When a film with its surfaces parallel to the (001) planes of manganous oxide (ca. 11 Å thick, outermost manganese exchanged for cobalt) is calculated with GGA-PBEsol, the net spin moment is 1.80 μ_B/atom.
We ran GGA-PBEsol on the L10 NiFe(110) surface (10.5 Å thick layer) and found that its net spin moment is 1.66 μ_B/atom.
We ran GGA-PBE on the D03 triiron silicide(110) surface (3.9 Å thick layer) and found that its net spin moment is 1.67 μ_B/atom.
When MoWFe<sub>2</sub>Ga<sub>4</sub>Ge<sub>4</sub> (I-42m, #121) is calculated with AM05, the net spin moment is 0.39 μ_B/atom.
We ran DFT-LDA on the (110) surface of VAu4 (I4/m) (13.6 Å film) and found that its net spin moment is 0.43 μ_B/atom.
When AgCrP2Se6 (C2) is calculated with rev-vdW-DF2, the net spin moment is 0.30 μ_B/atom.
We ran RPBE on CrMoB<sub>4</sub> (Immm, #71) and found that its net spin moment is 0.26 μ_B/atom.
We ran vdW-DF-cx on LiCrSSe (R3m, #160) and found that its net spin moment is 0.75 μ_B/atom.